Ta5C2N3 (space group #8), neutral C vacancy (V_C) (site 1 of 2), 30-atom cell, chemical potentials of the pure elements by r2SCAN+SOC (remark: doubtful: it includes the strain energy of another functional's geometry) => formation energy E_f 2.06 eV
Cu2HgBr3I (space group #1), neutral Br antisite on the I site (Br_I), 35-atom simulation cell by r2SCAN meta-GGA => average outward movement of the atoms coordinating the defect site -0.040 Å, largest displacement magnitude among host-lattice atoms 0.083 Å
C40 VSi2 (space group P6222), (11-20) surface, 9.8 Å film by HSE06 hybrid DFT => calculated band gap 0.00 eV [measured: bulk VSi2 (P6222): band gap = 0 eV (a metal, no gap)]
BaRhCu2 (space group #160), neutral Rh vacancy (V_Rh), 32-atom cell, chemical potentials of the pure elements by r2SCAN+SOC (remark: doubtful: it includes the strain energy of another functional's geometry) => formation energy E_f 0.88 eV